First-principles data

DFT-LDA gives the (100) surface of MnP-type NiSi in Pnma (5.2 Å film) (remark: doubtful: it includes the strain energy of another functional's geometry) a surface energy of 2.5 J/m².